DFT results

We ran optB88-vdW//rev-vdW-DF2 on the dissociation of adsorbed COOH to adsorbed CO and OH on N-terminated ε-TaN(10-11) (remark: not checked against measurements) and found that its ΔE of reaction with adsorbates at infinite separation is -1.01 eV.
We ran ωB97M-V//r2SCAN+rVV10 on the reaction O-H* + Ru(EtCp)2 → O-Ru(EtCp)* + EtCpH (Ru(EtCp)2 = bis(ethylcyclopentadienyl)ruthenium) on amorphous Si2N2O with 1.7 NH2, 3.4 OH and 3.4 NH per nm² (1.18 nm² cell) (remark: not checked against measurements; its edge-sharing tetrahedra may be unusually reactive; one patch of a glass that a learned potential made; the slab has a lower form) and found that its ΔE, separated reactants → adsorbed products is 0.67 eV, its reaction energy from the separated reactants to the separated products is 2.19 eV, its ΔEr for non-interacting reactants going to non-interacting products, with the surface annealed is 2.10 eV and its by-product desorption energy is 1.52 eV.
When the dissociation of BH2N(C(CH3)(NCH3))(CH3)* into Me-amd* and BH2* on Cu(111) (Me-amd: N,N'-dimethylacetamidinate) is calculated with RPBE//rev-vdW-DF2 (remark: not checked against measurements), the ΔE of reaction with adsorbates at infinite separation is 0.93 eV.
When the reaction SiH3Me → SiCH5* + H* (SiH3Me = methylsilane) on dried amorphous SiO2, with strained, exposed Si and 1.4 free OH per nm² (1.45 nm² cell) is calculated with HSE06-D3(BJ)//r2SCAN+rVV10 (remark: not checked against measurements; one patch of a glass that a learned potential made; the slab has a lower form), the ΔE, separated reactants → adsorbed products is -1.59 eV.
We ran r2SCAN+rVV10//rev-vdW-DF2 on the reaction CHC(CF3)O* → CC(CF3)O* + H* on Rh(211) (remark: not checked against measurements; the slab's lower magnetic state isn't used) and found that its ΔE of reaction with adsorbates at infinite separation is -0.77 eV.
We ran optB88-vdW//rev-vdW-DF2 on the reaction CH2C(C)C(CH)CH2* + O* → CH2C(C)C(C)CH2* + OH* on Ru(10-15) (remark: not checked against measurements) and found that its ΔE of reaction with adsorbates at infinite separation is 0.04 eV.
When the reaction [C4H4N]* + MoCl5 → Cl* + [C4H4N]MoCl4 at a full inhibitor layer of pyrrole (bound by pyrrole + OH* → C4H4N* + H2O; 2.7 per nm²), less one molecule per cell, on amorphous Al2O3 with 7.2 OH/nm² (1.11 nm² supercell) is calculated with optB88-vdW//r2SCAN+rVV10 (remark: not checked against measurements; in the adsorbed product the ligand only bridges to the surface; one patch of a glass that a learned potential made; the slab has a lower form), the ΔE, separated reactants → adsorbed products is -1.16 eV.
When the elementary step C2H4* → CH2CH* + H* on Si-terminated MoSi2(10-11) (hexagonal phase) is calculated with RPBE//rev-vdW-DF2 (remark: not checked against measurements), the ΔE of reaction with adsorbates at infinite separation is 0.43 eV.
We ran RPBE//rev-vdW-DF2 on the surface reaction cyclo[CCHCHCHCH](ads) → cyclo[CCCHCHCH](ads) + H(ads) on NiSi(111) with mixed Ni/Si termination (remark: not checked against measurements) and found that its ΔE of reaction with adsorbates at infinite separation is -0.54 eV.
When the etch step (*Ge)2(*GeH)SiH + H2O2(g) → (*Ge)2SiH(OH) + *GeH(OH) (H2O2 breaking the Si-Ge dimer bond) on Si0.5Ge0.5(100)-(2×1), with one H on each dimer atom (at a site where one Si atom starts bonded to H at 1.49, Ge at 2.38, Ge at 2.39, Ge at 2.44 Å, 1.22 nm² cell) is calculated with r2SCAN+rVV10 (remark: not checked against measurements; one random arrangement of the alloy), the ΔE from the separated reactants to the product is -4.66 eV.
When the reaction C6H9* + H2 → hexyne + H* at a full inhibitor layer of 3-hexyne (bound by hexyne → C6H9* + ½ H2; 3.3 per nm²) on bare Mo(110) (1.54 nm² cell) is calculated with optB88-vdW//r2SCAN+rVV10 (remark: r2SCAN+rVV10 missed its lab check on layers' densities and losses; the reference surface relaxed to a lower form), the ΔE, separated reactants → adsorbed products is -1.00 eV, the reaction energy from the separated reactants to the separated products is 1.59 eV and the by-product desorption energy is 2.59 eV.
When the etch step HBr(g) → Br (on 1 Cu) + H (on 1 O) (HBr splitting its H-Br bond, starting over Cu and O) on Cu2O(111) (clean surface) (1.24 nm² surface cell) is calculated with RPBE//r2SCAN+rVV10 (remark: not checked against measurements; the surface is metastable, as it has a lower form), the reaction energy ΔEr (product relative to isolated reactants) is -1.35 eV.
When the reaction Ti(N(CH3)2)3(Cp)* → Ti(cyclo[CCHCHCHCH])(N(CH3)2)3* + H* on Al-terminated γ-TiAl(110) is calculated with rev-vdW-DF2 (remark: this method puts whole depositions too far uphill), the ΔE of reaction with adsorbates at infinite separation is -0.44 eV.
When the reaction CO* → C* + O* on Al-terminated Al3Ta(110) is calculated with optB88-vdW//rev-vdW-DF2 (remark: not checked against measurements), the ΔE of reaction with adsorbates at infinite separation is -0.95 eV.
We ran HSE06-D3(BJ)//r2SCAN+rVV10 on the reaction SiH2Cl* → SiHCl* + H* (decomposition of an adsorbed fragment; the group's H moves to a surface Si atom that is three or more bonds from its site, and its Si atom bonds to a surface C atom that is two bonds from its site) at the two atoms of one dimer (Si-SiH2Cl and Si-Cl) on otherwise clean Si(001)-2×1 with one C atom substituted at the nearest equivalent top-layer site that is not bonded to the site (2.36 nm² surface cell) (remark: not checked against measurements; its electronic state is in doubt; the reference surface relaxed to a lower form) and found that its energy of reaction is -0.52 eV and its reaction energy into the product at the optimal site identified is -0.72 eV.
When the reaction RhHF5* + H* → RhF5* + H2* on the Al/Rh-terminated RhAl(110) surface is calculated with RPBE//rev-vdW-DF2 (remark: this method puts whole depositions too far uphill; the surface itself rearranges), the ΔE of reaction with adsorbates at infinite separation is -1.34 eV.
We ran rev-vdW-DF2 on HCN* → CN* + H* on Hf/N-terminated HfN(100) (remark: not checked against measurements; the program warned about an electronic state) and found that its ΔE of reaction with adsorbates at infinite separation is -0.39 eV.
When the reaction SiBr2N(CH3)2* → N(CH3)2* + SiBr2* on Si-terminated NbSi2(10-12) is calculated with r2SCAN+rVV10//rev-vdW-DF2 (remark: not checked against measurements), the ΔE of reaction with adsorbates at infinite separation is 0.13 eV.
We ran r2SCAN on r2SCAN+rVV10 geometries on the reaction Si-C + HBr → Si-Br + H-C of one molecule with one Si-C bond in a-SiCN:H (39 at.% H, Si36N22C28H54) (average of 3 typical bonds) (remark: the same calculation in r2SCAN+rVV10 missed its lab check on reaction energies; the glass is a bond-switching model; many such bonds gave no path) and found that its E(product) − E(empty glass) − E(free molecule) is 0.80 eV.
When *CHC → *C2 + *H on NiSi2(111) (Si-terminated) is calculated with r2SCAN+rVV10//rev-vdW-DF2 (remark: not checked against measurements), the ΔE of reaction with adsorbates at infinite separation is 0.39 eV.
When *SiCl2N(CH3)2 → *SiClN(CH3)2 + *Cl on CoSi2(111) (Si-terminated) is calculated with rev-vdW-DF2 (remark: not checked against measurements), the ΔE of reaction with adsorbates at infinite separation is 0.33 eV.
When the etch step *Zn + *OH + HCl(g) → *Zn-Cl + H2O(g) (HCl turning OH into H2O; once the site has reacted with 1 HCl) on bare wz-ZnO(10-10) slab (1.34 nm² surface cell) is calculated with HSE06-D3(BJ)//r2SCAN+rVV10 (remark: not checked against measurements), the reaction energy from separated reactants to separated products is -0.42 eV.
When H atom transfer from adsorbed Si3H8 to the Si-terminated (112) surface of tetragonal WSi2, leaving SiH3SiHSiH3* is calculated with optB88-vdW//rev-vdW-DF2 (remark: not checked against measurements), the ΔE of reaction with adsorbates at infinite separation is -1.30 eV.
We ran r2SCAN+rVV10//rev-vdW-DF2 on detachment of CH3 from surface-bound Al(CH3), with both CH3 and Al staying adsorbed, on Al/Ni-terminated NiAl(110) (remark: this method puts whole depositions too far uphill) and found that its ΔE of reaction with adsorbates at infinite separation is 1.33 eV.
We ran RPBE//rev-vdW-DF2 on Ti(NH)F3* → Ti(NH)F2* + F* on N/Ti-terminated TiN(100) (remark: this method puts whole depositions too far uphill) and found that its ΔE of reaction with adsorbates at infinite separation is 0.44 eV.
We ran rev-vdW-DF2 on CH3N(CH)CH* → CH3NCH* + CH* on Ni(111) (remark: not checked against measurements) and found that its ΔE of reaction with adsorbates at infinite separation is -0.52 eV.
When the reaction Ni(CH2CCH2)(Cp)* → Ni(Cp)* + CH2CCH2* on Ni-terminated δ-Ni2Si(100) (axes b < a < c) is calculated with rev-vdW-DF2 (remark: this method puts whole depositions too far uphill), the ΔE of reaction with adsorbates at infinite separation is -0.10 eV.
We ran rev-vdW-DF2//r2SCAN+rVV10 on the etch step Cl2(g) → 2 Cl (each on 1 Ta) (Cl2 breaking its Cl-Cl bond) on unpassivated TaC(100) surface (1.29 nm² surface cell) (remark: not checked against measurements) and found that its ΔE from the separated reactants to the product is -4.81 eV.
We ran PBE0-D3(BJ) on r2SCAN+rVV10 geometries on the reaction Al-O + H2O → Al-OH + H-O of one molecule with one Al-O bond in MgAl2O4 in non-crystalline form (one site chosen for a low-lying TS, bond length 1.84 Å, attacked Al neighbors: 5 O, leaving O neighbors: 2 Al + 1 Mg, angles to the bond: 94°, 141°) (remark: the same calculation in r2SCAN+rVV10 missed its lab check on reaction energies; a learned potential made the glass; other bonds change too; the search is unsure in glasses with a metal) and found that its E(product) − E(empty glass) − E(free molecule) is -0.66 eV.
We ran r2SCAN+rVV10//rev-vdW-DF2 on the reaction CH3NCH* → CH2NCH* + H* on Si-terminated TaSi2(10-12) (remark: not checked against measurements; the surface itself rearranges) and found that its ΔE of reaction with adsorbates at infinite separation is -0.08 eV.
We ran optB88-vdW//rev-vdW-DF2 on the reaction Al(CH3)(Cp)* → Al(Cp)* + CH3* on Al-terminated Al3Ti(110) (remark: this method puts whole depositions too far uphill) and found that its ΔE of reaction with adsorbates at infinite separation is 0.07 eV.
We ran r2SCAN+rVV10//rev-vdW-DF2 on the reaction ScBr* → Sc* + Br* on Al/Sc-terminated Al3Sc(111) precovered with 13.8 Al per nm² (surface cell area 1.16 nm²) (remark: this method puts whole depositions too far uphill) and found that its ΔE of reaction with adsorbates at infinite separation is 1.29 eV.